With DFT (r2SCAN), we obtain for LiPdH in P4/mmm a density of 6.27 g/cc, an E$_{coh}$ per atom of 3.07 eV atom⁻¹ and a D(E$_{F}$) of 0.139 per eV per atom.
With DFT (r2SCAN), we obtain for Li$_{2}$NbSbO$_{6}$ in P$\bar{1}$ a density of 4.65 g/cc and an E$_{coh}$ per atom of 5.21 eV atom⁻¹.